[DFT-r2SCAN] GaNiLi2 (space group F-43m, cubic): formation energy from the elements = -0.3 eV per atom
[r²SCAN+rVV10] Sn4PbTe5 (space group I4/mmm, tetragonal): formation energy from the elements = -0.3 eV per atom
[r²SCAN+rVV10] ZrCu3Si2 (space group C2/m): formation energy from the elements = -0.4 eV per atom
[r²SCAN+rVV10] Si2Se (space group Pmmn, orthorhombic): formation energy from the elements = -0.1 eV per atom
[PBE0] powellite (MoCaO4): formation energy from the elements = -2.6 eV per atom [measured: formation enthalpy = -369.5 kcal/mol (298 K)]
[DFT-r2SCAN] Cr3B4 (space group Immm, orthorhombic), spin-unpolarized: formation energy from the elements = -0.4 eV per atom [measured: Cr3B4 (orthorhombic, Immm): formation enthalpy = -281.2 kJ/mol, or -0.4163 eV/atom (298 K)]
[r²SCAN+rVV10] ZnAg3Ba4 (space group Pmm2, orthorhombic): formation energy from the elements = -0.2 eV per atom
[DFT-r2SCAN] MgCuSe3 (space group C2/c, monoclinic): formation energy from the elements = -0.4 eV per atom
[r²SCAN+U] CrMnMg30O32 (space group P4/mmm, tetragonal): formation energy from the elements = -3.0 eV per atom
[DFT (LDA)] InSb2Te (space group P-3m1, trigonal): formation energy from the elements = -0.1 eV per atom
[DFT-r2SCAN] Ir2Mg2Ge (space group C2/c, monoclinic): formation energy from the elements = -0.5 eV per atom
[r²SCAN+D4] TiSCl (space group Pmmn, orthorhombic): formation energy from the elements = -1.8 eV per atom
[r²SCAN+rVV10] Zn3Rb2SiAs4 (space group C222, orthorhombic): formation energy from the elements = -0.5 eV per atom
[DFT-r2SCAN] Sr2BiRhO6 (space group C2/m): formation energy from the elements = -1.9 eV per atom
[r²SCAN+U] SnFeLaCaO6 (space group P21, monoclinic): formation energy from the elements = -2.7 eV per atom
[DFT-r2SCAN] VMg2BiO6 (space group Cmcm, orthorhombic): formation energy from the elements = -2.5 eV per atom
[DFT-r2SCAN] NbZr5C6 (space group C2/m, monoclinic): formation energy from the elements = -1.0 eV per atom
[DFT-r2SCAN] Ga3Ti5B (space group P63/mcm, hexagonal): formation energy from the elements = -0.6 eV per atom
[r²SCAN+rVV10] InKTe2 (space group I4/mcm, tetragonal): formation energy from the elements = -0.9 eV per atom
[DFT-r2SCAN] GaCu4Gd (space group Cmmm, orthorhombic): formation energy from the elements = -0.3 eV per atom
[DFT-r2SCAN] InYS3 (space group Pnma, orthorhombic): formation energy from the elements = -1.5 eV per atom
[r²SCAN+rVV10] Be2PbK2F8 (space group R-3m, rhombohedral): formation energy from the elements = -3.3 eV per atom
[DFT-r2SCAN] Mg3CaBa4 (space group Pmmm, orthorhombic): formation energy from the elements = 0.0 eV per atom
[DFT-r2SCAN] GaRh12Th4 (space group Im-3m, cubic): formation energy from the elements = -0.8 eV per atom